Calculated properties

[HSE06] a Si vacancy near the interface of HfO2/SiO2 on Si(110), 6.5 Å into the Si from interface 1, the upper (110) face of Si against SiO2, at a site bonded to 4 Si (remark: one site in one model): net spin magnetic moment in charge state -1 = 1 μB, shortest Si–Si internuclear distance across the vacancy with defect charge q = -1 = 2.60 angstrom, maximum Hirshfeld spin moment on a single atom (Si), charge state -1 = 0.34 μB
[HSE06] Se on the N site of a two-Si-coordinated N dangling bond near the Si4O5N2/Si(001) interface, 3.7 Å into the amorphous Si4O5N2 from interface 2 (remark: one site in one model): net spin magnetic moment in charge state 0 = 0.00 μB, shortest interatomic distance from the Se atom to a bonded neighbour, Si, charge state 0 = 2.223 angstrom, IAO charge of the Se atom, charge state 0 = -0.34 e